Within DFT-PBEsol, a sheet of In5GaSe6 (remark: doubtful: the cell and its end members may not have kept one structure) is found to have an alloy formation energy referenced to the corresponding InSe and GaSe sheets of 6.157 meV/atom. Within PBE+D3(BJ), a sheet of In3GaSe4 (remark: doubtful: it includes the strain energy of another functional's geometry) is found to have an alloy formation energy referenced to the corresponding InSe and GaSe sheets of 10.93 meV/atom. Within DFT-PBE, a sheet of ordered In0.375Ga0.625Se (remark: doubtful: it includes the strain energy of another functional's geometry) is found to have an alloy formation energy referenced to the corresponding InSe and GaSe sheets of 14.71 meV/atom.